SnSTe, 2D sheet by RPBE (remark: doubtful) -> work function 5.56 eV
PdTaNbS<sub>6</sub>, 2D sheet by r²SCAN -> work function 5.57 eV
NiO (nickel oxide), 2D sheet, at the lattice parameters of SnO by LDA+U -> work function 5.50 eV
TaMo<sub>3</sub>S<sub>8</sub>, 2D sheet, at the lattice parameters of TaMo<sub>3</sub>Se<sub>8</sub> by PBEsol+SOC -> work function 5.91 eV